Simulation summary

According to ωB97M-V//ωB97X-D3(BJ), AuCl(NH3)⁺ → Cl⁺ + Au(NH3) in the gas phase (remark: not checked against measurements) has a fragmentation energy at 0 K of 8.30 eV.
At the ωB97M-V//ωB97X-D3(BJ) level, bond cleavage in gaseous IrF2Cl⁻ yielding IrF2⁻ and a neutral Cl atom (remark: not checked against measurements; a ground state's spin is unsure) shows a fragmentation energy at 0 K of 3.10 eV.